Y2O2(CN2) [P-3m1] | HSE06 hybrid DFT | theoretical minimum vertical gap between the valence and conduction bands: 5.20 eV